DFT results

[DFT (r2SCAN)] tetragonal Na3Hg2 (P4_2/mnm, no. 136): ħω_p (intraband, unscreened) = 3.42 eV, lowest principal unscreened plasma frequency = 2.87 eV, lowest bulk plasmon energy = 2.65 eV, width of the transparent region above the plasmon frequency = 0.00 eV, plasmonic figure of merit −ε′/ε″ at 633 nm = 1.7, solar absorptance of an opaque sample = 28 %
[DFT (r2SCAN)] hexagonal MgPd6In (P-6m2, no. 187): ħω_p (intraband, unscreened) = 4.21 eV, lowest principal unscreened plasma frequency = 4.16 eV, plasmonic figure of merit −ε′/ε″ at 633 nm = 0.40, solar absorptance of an opaque sample = 36 %, T_lum (film thickness 10 nm) = 25 %, hyperbolic bandwidth = 0.00 eV